Computed values

DD-RSH-CAM run on wadsleyite (Mg2SiO4) [Imma], O vacancy, site 4e at 0 0.25 0.78 (remark: further charges may be stable) finished: transition level above valence band (+2/+1) = 4.21 eV, transition level below conduction band (+2/+1) = 4.63 eV, transition level above valence band (+1/0) = 5.65 eV, transition level below conduction band (+1/0) = 3.20 eV
r2SCAN with HSE06 band edges run on orthorhombic CN2OSn2 [No. 56], nitrogen on the tin site (NSn) finished: transition level above valence band (0/-1) = 0.01 eV, transition level below conduction band (0/-1) = 1.98 eV